Simulation summary

crystal & method & relative energy (starting structure = 0) [eV] \\
\hline
Si with 2 Al and 1 As added and 1 host atom(s) removed (charge state +2, configuration 344653) & PBEsol & 0.16 \\
HfO2: the (−111) surface of monoclinic HfO2 with 2 F and 1 H added, structure 91c096 & r²SCAN & -2.13 \\
SiO2: α-quartz with 1 N and 1 O added, in charge state −2, structure 654e98 & PBEsol & -0.54 \\